r2SCAN run on LiNiH2 (#123) (remark: doubtful: it includes the strain energy of another functional's geometry) finished: mixing energy relative to NiH and LiH in the Fm-3m structure = 10.91 meV/atom